1. MoSi2(s) formation via MoCl4(g) + 4 SiH2I2(g) → MoSi2(s) + 2 SiCl2(g) + 8 HI(g): r²SCAN+rVV10//rev-vdW-DF2 (remark: this method missed its lab check, putting depositions too far uphill) reaction energy (electronic) 4.78 eV, Δ_rG at 200 °C, p_i = 1 bar for every gas 1.47 eV, Δ_rG at 300 °C, p_i = 1 bar for every gas 0.87 eV, Δ_rG at 400 °C, p_i = 1 bar for every gas 0.26 eV